hexagonal ScInSe2 (P6_3/mmc), (0001) biaxial strain, ε = -1%; r²SCAN; V/N 25.0 A^3/atom
tetragonal ZrIn2Ga (I4/mmm), pressurized to 0.5 GPa; LDA; V/N 19.5 A^3/atom
Ge3Si (Pmma), +1.5% biaxial strain in the (010) plane; PBEsol; V/N 22.5 A^3/atom
triclinic Mg3Hf4Zr2 (P-1), pressurized to 1 GPa; SG4; V/N 22.1 A^3/atom
tetragonal Cu2GaBS4 (I-4), uniaxial strain ε = +3% along [100]; PET-OMAD-S+D3(BJ) (machine-learned potential); V/N 15.6 A^3/atom
rhombohedral SnReS4 (R3m); r2SCAN+D3(BJ); V/N 20.2 A^3/atom
cubic Sc3SiC (Pm-3m); r²SCAN; V/N 17.3 A^3/atom
tetragonal Ca2TeO (P4/mmm); MS1; V/N 25.3 A^3/atom